Calculated properties

rock-salt ZrAs by PBEsol → density of states within about 0.2 eV of the Fermi level 0.492 states/eV per atom, mean Fermi velocity 7.452 10⁵ m/s
TaTiRu2Co2 in Imm2, -1.5% biaxial strain in the (010) plane by PBEsol → volume 13.3 Å³/atom
1T-HfSe2 in P-3m1 by MACE-MPA-0 (machine-learned potential) (remark: doubtful: it includes the strain energy of another functional's geometry) → formation energy -1.33 eV/atom
BaPbHf2O6 in P4/mmm, at 5 GPa by HSE06@PBE → calculated smallest direct gap 5.080 eV
NaFeTi2O6 in P4mm, No. 99 by PBE+U → largest spin moment on one atom 4.190 μB
Mo3Ti in Pm-3n, No. 223 by PET-OMat-S (machine-learned potential) → bulk modulus 204 GPa
CaLaAlO4 in I4mm by r²SCAN+rVV10 → formation energy -3.60 eV/atom
BiP2 in P2_1/m, No. 11 by LDA → volume 21.9 Å³/atom
MnFe2Al2O7 in Cc, No. 9 by PBE+U → lattice constant a 13.45 Å, lattice constant b 9.482 Å, lattice constant c 5.324 Å, β of the conventional cell 111.2 °
SbSCl in Pnma, No. 62, in the unit cell of SbSBr by PBE+D3(BJ) → mean distance to the nearest neighbour 2.604 Å, mean distance from the Cl site to its 2 nearest neighbours 2.800 Å
Sn2SiGeO8 in Cmmm, No. 65, at 8 GPa by r²SCAN → calculated smallest direct gap 2.573 eV
Na4B2O5 in C2/c, No. 15, (100) biaxial strain, ε = +2% by PBE → static dielectric constant 7.9